At the LDA level, P42/nmc-phase HfO2 (tetragonal) (variable-cell relaxation to zero stress) (remark: the same calculation in r2SCAN+rVV10 missed its lab check; functionals disagree widely) shows a direction-averaged clamped-strain static permittivity of 56.2, a smallest principal component of the clamped static dielectric tensor of 18.1, an intermediate principal clamped static permittivity ε^S of 74.1 and a largest principal static relative permittivity ε^S of 76.4.
At the r2SCAN+rVV10 level, Hf(NEt2)4 adsorbed on amorphous SiO2 with 2.1 OSiMe3 and 2.1 OH per nm² (coverage 0.69 × 10¹⁴ cm⁻², molecular state) (remark: one small patch, and a learned potential made the glass; the surface is metastable, as it has a lower form) shows a minimum nonbonded Hf(ads)···H(surf) distance of 3.47 Å.
At the RPA+rSE@PBEsol//r2SCAN+rVV10 level, HCl adsorbed on amorphous Si3N4 with 4.3 NH2 and 4.3 NH per nm² (coverage 0.86 per nm², intact) (remark: not checked against measurements; one small patch, and a learned potential made the glass; the surface is metastable, as it has a lower form; at best metastable, as a reacted form is lower in r2SCAN+rVV10) shows an E_slab+ads − E_slab − E_ads,free of -0.23 eV.
According to RPBE on r2SCAN+rVV10 geometries, (001)-oriented polar orthorhombic Hf0.5Zr0.5O2 (space group Pca2_1) between short-circuited (111)-oriented molybdenum electrodes (single-domain ordered-alloy slab with 8 cation planes, bcc molybdenum strained to fit it, atomically abrupt interfaces, polarization measured from the cubic fluorite structure) (remark: the same calculation in r2SCAN+rVV10 missed its lab check; the electrode is strained by up to 6.3%; an electrode reconstructed; includes any change in the interface's bonding) has an electron barrier change ΔΦn upon polarization switching (away from the electrode minus toward it) of -0.73 eV.
At the LDA level, wurtzite AlN with 16.7% Ca and 16.7% Si on the cation sublattice ((0001)-oriented film at 0% biaxial strain, single Al32Ca8Si8N48 special quasirandom structure) (remark: the same calculation in r2SCAN+rVV10 missed its lab check) shows a piezoelectric coupling coefficient kt^2 of 5.8 %.
At the PBEsol level, Mg interstitial migration in InP (path: the lowest for long-range travel, charge +2) shows a migration barrier of 0.93 eV.
According to optB88-vdW//rev-vdW-DF2, the elementary step Si3H8* → SiH3SiH2SiH2* + H* on NiSi(111) (Ni/Si termination, Si precoverage 2.6 nm⁻²) (supercell area of 1.16 nm²) (remark: the same calculation in rev-vdW-DF2 missed its lab check on clean surfaces' barriers; it binds differently on the clean surface) has a coverage-induced shift of the transition-state energy from its clean-surface value, both relative to the gas phase of 0.44 eV.
According to r2SCAN+rVV10, a 2-atom Pt cluster on Cu(100) (lowest flat-lying form) has a minimum intra-cluster Pt-Pt bond length of 2.61 Å, a shortest distance to a surface Cu atom of 2.45 Å, a total Bader charge of the cluster of -0.93 e, a net Hirshfeld spin moment of the cluster of 0.0 μ_B and an E_adh, frozen free-cluster reference (positive = bound) of 8.05 eV.
According to r2SCAN+rVV10//rev-vdW-DF2, the reaction MoCl4* + H* → MoCl3* + HCl* on Si-terminated hexagonal MoSi2(10-11) (remark: the same calculation in rev-vdW-DF2 missed its lab check; the surface itself rearranges; the saddle is only one stage's, and another may be higher; DFT didn't follow the whole path) has a ΔE‡ from the separately adsorbed reactants of 1.21 eV.
According to r2SCAN, the inclusion of four hexagonally stacked layers on (111) in ZnS [F-43m] (both faces together, repeated every 50 Å) (remark: not checked against measurements; a shift away from the gap comes only from the repetition) has a calculated band-gap shrinkage of -0.010 eV, a VBM shift relative to the perfect crystal of 0.008 eV and a conduction band offset relative to the perfect crystal (positive upward) of 0.018 eV.
At the r2SCAN with half a core hole level, an O atom (of a hydroxyl; neighbours Zn at 1.95 Å (which has 4 O), In at 2.11 Å (6 O), In at 2.41 Å (6 O); H at 0.979 Å; 0.98 Å from the defect) at interstitial H (charge +1; as a hydroxyl; nearest metals Zn at 2.3 Å, Zn at 2.5 Å, In at 2.5 Å, In at 2.6 Å and In at 2.8 Å) in am-InGaZnO4 (broadening width 1 eV, energies corrected to reproduce the experimental peak in ZnO) (remark: not checked against measurements; a learned potential made the glass) shows an O K-edge XANES peak height (absolute cross section, peak 1 of 3) of 0.83 Mb, a maximum cross-section σ_max of O K-edge absorption peak 2 of 3 of 1.15 Mb and an O K-edge absorption cross section at the 3rd of 3 peaks of 0.85 Mb.
At the ωB97M-V//ωB97X-D3(BJ) level, the gas-phase dissociation CH2OMe → CH3OCH + H (parent molecule: methoxymethyl radical) (remark: not checked against measurements) shows a 0 K bond dissociation energy of 3.38 eV.
At the RPBE//rev-vdW-DF2 level, the surface step SiClOC(CH3)(CHC(CH3)(O))* → SiOC(CH3)(CHC(CH3)(O))* + Cl* on the Si-terminated NiSi2(111) surface shows an activation energy from the adsorbed reactant of 0.74 eV.
At the HSE06 level, BaMg2 [P6_3/mmc, no. 194] (DFT-r2SCAN optimised crystal structure) shows a G/A (ballistic) across (0001) of 0.177 ×10¹⁵ S/m², a G/A (ballistic) across (10-10) of 0.364 ×10¹⁵ S/m², a G/A (ballistic) across (11-20) of 0.374 ×10¹⁵ S/m² and a G/A (ballistic) across (10-11) of 0.337 ×10¹⁵ S/m².
At the r2SCAN level, Fe on Au's site in Au [Fm-3m] shows a relaxation volume V_rel calculated with a supercell of 216 lattice sites of -3.7 Å^3, a shortest defect–Au distance of 2.86 Å, a Bader charge of the Fe defect atom of 0.89 e and a μ_Fe of the defect atom (local, > 0 if aligned with the cell moment) of 3.30 μ_B.
According to r2SCAN, the O interstitial paired with the H interstitial (O_i–H_i) in Si (charge -1, Cs symmetry, local vibrational mode: the 2nd highest of 5, an asymmetric Si-O-Si stretch) has a harmonic frequency ω of 1072 cm^-1, a harmonic wavenumber for a supercell of 64 lattice sites with single-k-point sampling of 1058 cm^-1, a harmonic vibrational frequency with ¹⁸O substituted for ¹⁶O at the defect O atom of 1024 cm^-1 and a harmonic LVM frequency ω with one ³⁰Si instead of ²⁸Si at a distance of 1.60 Å from the defect O atom of 1065 cm^-1.